DFT results

SnAg6Sb (P4/mmm), Ga_Sn center, 1-in-4 replacement | PBEsol (remark: doubtful) | substitution energy E_sub: 0.12 eV
In5Ni (I4/mcm), Ge_In center (10-fold site), 1-in-20 replacement | HSE06 (remark: doubtful: it includes the strain energy of another functional's geometry) | substitution energy E_sub: 0.41 eV
beta-trilithium tantalate, P_O center (site 4 of 4), 1-in-16 replacement | MACE-MPA-0 (machine-learned potential) | substitution energy E_sub: 7.33 eV
CsNa2As (Pmmn), Li substituting for Na, 1 in 16 | PET-OMat-S (machine-learned potential) | substitution energy E_sub: -0.20 eV
PdMg2Sr (Cmcm), Ca_Sr center, 1-in-8 replacement | HSE06 | substitution energy E_sub: -0.03 eV
Ag2Pd9Mn (P4/mmm), Cu_Pd center (site 1 of 4), 1-in-18 replacement | r2SCAN | substitution energy E_sub: 0.04 eV
ordered W0.8Mo0.2C (P-6m2), Nb_W center (site 1 of 2), 1-in-16 replacement | r2SCAN | substitution energy E_sub: -0.03 eV
BiRuSc2 (P4/mmm), Zr_Sc center, 1-in-16 replacement | PBEsol | substitution energy E_sub: 0.37 eV
Ba2BiTaO6 (R-3), Y substituting for Ba, 1 in 6 | LDA (remark: doubtful: it includes the strain energy of another functional's geometry) | substitution energy E_sub: 0.35 eV
AlTi3C (R-3m), Mo_Al center, 1-in-7 replacement | r2SCAN+rVV10 (remark: doubtful: it includes the strain energy of another functional's geometry) | substitution energy E_sub: 1.58 eV
AuLaOS (P21), N_O center (site 2 of 2), 1-in-8 replacement | MACE-MPA-0 (machine-learned potential) (remark: doubtful) | substitution energy E_sub: 4.50 eV
PtHfS2Se2 (P-3m1), I_Se center, 1-in-8 replacement | LDA (remark: doubtful: it includes the strain energy of another functional's geometry) | substitution energy E_sub: 0.48 eV
Pd2CoFeP2 (P-4m2), Ag_Pd center, 1-in-8 replacement | PBEsol | substitution energy E_sub: 1.05 eV
InAuLaSr (F-43m), Ca_La center, 1-in-8 replacement | WC (remark: doubtful: it includes the strain energy of another functional's geometry) | substitution energy E_sub: 0.02 eV
SnVNb14 (P4/mmm), Ta_Nb center (site 3 of 5), 1-in-28 replacement | PET-OMAD-S (machine-learned potential) | substitution energy E_sub: 0.07 eV
pyrite-type plumbic oxide, P_O center, 1-in-16 replacement | r2SCAN | substitution energy E_sub: 1.94 eV